First-principles data

| crystal | case | theory | remark | result |
|---|---|---|---|---|
| Ta-substituted R3m InGaZnO4 (In-site fraction 4%, dopant density 4.9×10²⁰ cm⁻³) | crystal with separate Ga and Zn layers, neutral dopants in a periodic supercell, undoped r2SCAN lattice parameters, without SOC | LAK on r2SCAN geometries | not checked against measurements | band velocity relative to the undoped band's (corrected for the array's band folding, at the Fermi surface) 0.80; spectral weight kept by the unfolded band (at the Fermi surface) 82 %; share of the band on Ta (at the Fermi surface) 11 %; share of the band on the replaced atom before doping (at the Fermi surface) 1.2 % |
| F-43m AlSb with [Mg_Al] = 1.1×10²¹ cm⁻³ (6.25% of Al sites) | ordered neutral dopants, r2SCAN+rVV10 lattice parameters of the pristine host, spin-orbit coupling neglected | HSE06 on r2SCAN geometries | not checked against measurements | band velocity relative to the undoped band's (corrected for the array's band folding, at the Fermi surface) 0.96; spectral weight kept by the unfolded band (at the Fermi surface) 84 %; share of the band on Mg (at the Fermi surface) 1.0 %; share of the band on the replaced atom before doping (at the Fermi surface) 0.9 % |
| InSb (F-43m) with Ca replacing 3.12% of the In atoms (4.5×10²⁰ cm⁻³) | ordered neutral dopants, r2SCAN+rVV10 lattice parameters of the pristine host, spin-orbit coupling neglected | LAK on r2SCAN geometries | not checked against measurements | band velocity relative to the undoped band's (corrected for the array's band folding, at the Fermi surface) 0.87; spectral weight kept by the unfolded band (at the Fermi surface) 90 %; share of the band on Ca (at the Fermi surface) 1.7 %; share of the band on the replaced atom before doping (at the Fermi surface) 0.7 % |
| AlSb (F-43m) with C on 6.25% of the Sb sites (1.1×10²¹ cm⁻³) | periodic array of neutral dopants, at the undoped r2SCAN+rVV10 lattice, no spin-orbit coupling | TASK on r2SCAN geometries | not checked against measurements | band velocity relative to the undoped band's (corrected for the array's band folding, at the Fermi surface) 0.99; spectral weight kept by the unfolded band (at the Fermi surface) 80 %; share of the band on C (at the Fermi surface) 0.6 %; share of the band on the replaced atom before doping (at the Fermi surface) 5.4 % |
| Sc-doped GaN (P63mc, 2.78% of Ga sites substituted, 1.2×10²¹ cm⁻³) | periodically doped with neutral impurities, r2SCAN cell parameters from before doping, excluding SOC | HSE06 on r2SCAN geometries | not checked against measurements | band velocity relative to the undoped band's (corrected for the array's band folding, conduction band, at the level that one electron per dopant would reach) 0.99; spectral weight kept by the unfolded band (conduction band, at the level that one electron per dopant would reach) 98 %; share of the band on Sc (conduction band, at the level that one electron per dopant would reach) 0.9 %; share of the band on the replaced atom before doping (conduction band, at the level that one electron per dopant would reach) 1.0 % |
| 4H-SiC (space group P6₃mc) with 1.56% of the Si atoms replaced by Se (7.6×10²⁰ cm⁻³) | neutral dopant in a periodic supercell, quasi-cubic site with 4 C neighbors, undoped r2SCAN lattice parameters, 3m site symmetry, without SOC | r²SCAN | not checked against measurements; another form is close in energy, and other methods may prefer it | band velocity relative to the undoped band's (corrected for the array's band folding, conduction band, at the level that one electron per dopant would reach) 0.83; spectral weight kept by the unfolded band (conduction band, at the level that one electron per dopant would reach) 79 %; share of the band on Se (conduction band, at the level that one electron per dopant would reach) 14 %; share of the band on the replaced atom before doping (conduction band, at the level that one electron per dopant would reach) 0.9 % |
| CdTe (F-43m) with P replacing 6.25% of the Te atoms (9.0×10²⁰ cm⁻³) | ordered neutral dopants, r2SCAN+rVV10 lattice parameters of the pristine host, spin-orbit coupling neglected | LAK on r2SCAN geometries | not checked against measurements | band velocity relative to the undoped band's (corrected for the array's band folding, at the Fermi surface) 0.98; spectral weight kept by the unfolded band (at the Fermi surface) 90 %; share of the band on P (at the Fermi surface) 8.5 %; share of the band on the replaced atom before doping (at the Fermi surface) 5.2 % |
| bulk Si (Fd-3m) containing Mn_Si defects at a site fraction of 1.56% (7.7×10²⁰ cm⁻³) | non-SOC calculation, ordered array of charge-neutral dopants, undoped r2SCAN cell parameters, dopant point group -43m | LAK on r2SCAN geometries | not checked against measurements | band velocity relative to the undoped band's (corrected for the array's band folding, conduction band, at the level that one electron per dopant would reach) 0.94; spectral weight kept by the unfolded band (conduction band, at the level that one electron per dopant would reach) 84 %; share of the band on Mn (conduction band, at the level that one electron per dopant would reach) 14 %; share of the band on the replaced atom before doping (conduction band, at the level that one electron per dopant would reach) 1.6 % |
| MgZnO2, Pmc2₁ phase, with 6.25% of Zn replaced by Zr (1.3 × 10^21 cm^-3) | long-range-ordered alloy, regularly spaced neutral dopants, constrained to the pristine r2SCAN cell, no SO coupling | TASK on r2SCAN geometries | not checked against measurements | band velocity relative to the undoped band's (corrected for the array's band folding, conduction band, at the level that one electron per dopant would reach) 0.91; spectral weight kept by the unfolded band (conduction band, at the level that one electron per dopant would reach) 69 %; share of the band on Zr (conduction band, at the level that one electron per dopant would reach) 3.2 %; share of the band on the replaced atom before doping (conduction band, at the level that one electron per dopant would reach) 2.1 % |
| cubic In2O3 (space group Ia-3) in which Zr replaces 1.56% of the In atoms (4.8×10²⁰ cm⁻³) | periodic supercell, dopant charge state q = 0, site next to 6 O, undoped r2SCAN cell parameters, site point group 2, SOC not included | LAK on r2SCAN geometries | not checked against measurements; another form is close in energy, and other methods may prefer it | band velocity relative to the undoped band's (corrected for the array's band folding, at the Fermi surface) 0.98; spectral weight kept by the unfolded band (at the Fermi surface) 99 %; share of the band on Zr (at the Fermi surface) 0.3 %; share of the band on the replaced atom before doping (at the Fermi surface) 0.9 % |
| F-43m ZnSe with [Cl_Se] = 1.4×10²¹ cm⁻³ (6.25% of Se sites) | periodically doped with neutral impurities, r2SCAN cell parameters from before doping, excluding SOC | r²SCAN | not checked against measurements | band velocity relative to the undoped band's (corrected for the array's band folding, at the Fermi surface) 0.97; spectral weight kept by the unfolded band (at the Fermi surface) 87 %; share of the band on Cl (at the Fermi surface) 4.4 %; share of the band on the replaced atom before doping (at the Fermi surface) 2.7 % |
| bulk Si (Fd-3m) containing In_Si defects at a site fraction of 0.781% (3.9×10²⁰ cm⁻³) | periodically doped with neutral impurities, r2SCAN cell parameters from before doping, excluding SOC | r²SCAN | not checked against measurements | band velocity relative to the undoped band's (corrected for the array's band folding, at the Fermi surface) 0.90; spectral weight kept by the unfolded band (at the Fermi surface) 71 %; share of the band on In (at the Fermi surface) 8.8 %; share of the band on the replaced atom before doping (at the Fermi surface) 0.8 % |